| formula | symmetry | case | theory | remark | result |
|---|---|---|---|---|---|
| Ti2Pd3 | Cmcm | (110) surface, 17.8 Å film | vdW-DF3-opt1 | - | density of states N(E) averaged over approximately EF ± 0.2 eV 0.892 states/eV per atom |
| Au3Hf2Pd | P4mm, tetragonal | - | r2SCAN-L | - | density of states N(E) averaged over approximately EF ± 0.2 eV 0.295 states/eV per atom |
| Al2Ir2La | P4/nmm, tetragonal | (100) facet, 12.8 Å film | MS-B86bl | - | density of states N(E) averaged over approximately EF ± 0.2 eV 0.567 states/eV per atom |
| HfSbTi2 | - | (001) slab, about 8 Å thick (on the ordered crystal's own axes), with Nb for the outermost Ti | GGA-PBEsol | - | density of states N(E) averaged over approximately EF ± 0.2 eV 1.039 states/eV per atom |
| SiTiZr | P4/nmm, tetragonal | - | r2SCAN+rVV10 | - | density of states N(E) averaged over approximately EF ± 0.2 eV 0.823 states/eV per atom |
| NiPt3W | C2/c, monoclinic | - | WC | - | density of states N(E) averaged over approximately EF ± 0.2 eV 0.855 states/eV per atom |
| AlMoTaTi | P4mm, tetragonal | (110) facet, 9.2 Å film | GGA-PBEsol | - | density of states N(E) averaged over approximately EF ± 0.2 eV 0.825 states/eV per atom |
| P2YZr | R-3m, rhombohedral | (10-10) facet, 6.6 Å film | rMS-RPBEl | - | density of states N(E) averaged over approximately EF ± 0.2 eV 0.641 states/eV per atom |
| GeIn2La3 | P-3m1, trigonal | (10-10) facet, 14.0 Å film | AM05 | - | density of states N(E) averaged over approximately EF ± 0.2 eV 0.884 states/eV per atom |
| LaY4Al2 | - | (11-20) film, about 8 Å thick (on the ordered crystal's own axes), with Cd for the outermost Al | HSE | - | density of states N(E) averaged over approximately EF ± 0.2 eV 0.835 states/eV per atom |
| MoPt2 | - | (001) slab, about 12 Å thick, with Ni for the outermost Pt | WC | - | density of states N(E) averaged over approximately EF ± 0.2 eV 1.036 states/eV per atom |
| Hf3NZr6 | Cmc2_1, orthorhombic | (110) facet, 8.3 Å film | optB88-vdW | - | density of states N(E) averaged over approximately EF ± 0.2 eV 1.131 states/eV per atom |
| YSc4 | I4/mmm | (110) surface, 7.0 Å film | DFT-LDA | - | density of states N(E) averaged over approximately EF ± 0.2 eV 2.726 states/eV per atom |
| LaPd2Sn2 | C2/m | (010) surface, 3.4 Å film | GGA-PBEsol | - | density of states N(E) averaged over approximately EF ± 0.2 eV 1.006 states/eV per atom |
| AlPt2SiZn4 | P-6m2, hexagonal | (11-20) facet, 4.2 Å film | GGA-PBEsol | - | density of states N(E) averaged over approximately EF ± 0.2 eV 0.455 states/eV per atom |
| L21 GaMnRu2 | - | (110) facet, 6.3 Å film | GGA-PBEsol | not the ground state | density of states N(E) averaged over approximately EF ± 0.2 eV 0.816 states/eV per atom; spin polarisation near the Fermi level 35.67 %; maximum local spin moment 3.063 μ_B |